[DFT (PBEsol)] RbCo2Se2 (I4/mmm), at the lattice parameters of CsCo2Se2: mean distance to the nearest neighbour = 2.565 Å, mean distance from the Rb site to its 20 nearest neighbours = 3.794 Å
[r2SCAN meta-GGA] Co4Pt3 (I4/mmm): lattice constant a = 2.685 Å, lattice constant c = 25.01 Å, density = 15.13 g/cm³, mean distance to the nearest neighbour = 2.522 Å
[PET-MAD-S 1.6 (machine-learned potential)] Mg2CdZnO4 (P3m1), under biaxial strain of +1.2% in the (0001) plane: volume = 13.0 Å³ per atom
[DFT (PBEsol)] Ba3HfMn2O9 (P-3m1) (remark: doubtful): electron effective mass = 0.59 electron masses